Computed values

1. Li$_2$CdSb, (110)-oriented film, ~7 Å thick: MS-B86bl mean density of states in a window of roughly ±0.2 eV centred on E$_F$ 0.305 states/eV per atom
2. Sr2ZnAl3 in Cm, (010) surface, 9.4 Å film: DFT-PBEsol mean density of states in a window of roughly ±0.2 eV centred on E$_F$ 0.724 states/eV per atom
3. HfTaN$_2$ in P$\bar{3}$m1, #164, (10$\bar{1}$0) surface, 10.3 Å thick film: DFT (r2SCAN) mean density of states in a window of roughly ±0.2 eV centred on E$_F$ 0.080 states/eV per atom
4. KPtF6 in R-3m, (11-20) surface, 7.6 Å film: DFT (r2SCAN) mean density of states in a window of roughly ±0.2 eV centred on E$_F$ 1.591 states/eV per atom
5. Fe$_6$Co$_5$Ni in P$\bar{3}$m1, #164, (10$\bar{1}$0) surface, 10.3 Å thick film: hybrid DFT (HSE06) mean density of states in a window of roughly ±0.2 eV centred on E$_F$ 0.168 states/eV per atom, spin polarization near the Fermi level 31.33 %
6. Ti3Ru in Fm-3m, (110) surface, 11.0 Å film: BEEF-vdW mean density of states in a window of roughly ±0.2 eV centred on E$_F$ 1.499 states/eV per atom, spin polarization near the Fermi level -2.13 %, largest local magnetic moment (spin contribution) 0.994 μB
7. BaLa2Pt in R-3m, (11-20) surface, 6.3 Å film: DFT (r2SCAN) mean density of states in a window of roughly ±0.2 eV centred on E$_F$ 1.847 states/eV per atom
8. Ti6WIr5 in Cmmm, (010) surface, 6.4 Å film: hybrid DFT (HSE06) mean density of states in a window of roughly ±0.2 eV centred on E$_F$ 0.556 states/eV per atom
9. beta-WB in Cmcm, (100) surface, 4.7 Å film: hybrid DFT (HSE06) mean density of states in a window of roughly ±0.2 eV centred on E$_F$ 0.461 states/eV per atom
10. Ca$_4$Zn$_3$Sn in R$\bar{3}$m, #166: hybrid DFT (HSE06) mean density of states in a window of roughly ±0.2 eV centred on E$_F$ 0.562 states/eV per atom
11. Co$_2$ZnAl$_3$ in P4/mmm, #123, (101) surface, 10.9 Å thick film: HSEsol mean density of states in a window of roughly ±0.2 eV centred on E$_F$ 0.286 states/eV per atom, spin polarization near the Fermi level -2.85 %, largest local magnetic moment (spin contribution) 1.760 μB
12. Sr$_2$Au$_2$Bi, (110)-oriented film, thickness ≈ 14 Å, indices referred to the ordered cell, Ba substituted for the outermost Sr: DFT (r2SCAN) mean density of states in a window of roughly ±0.2 eV centred on E$_F$ 0.318 states/eV per atom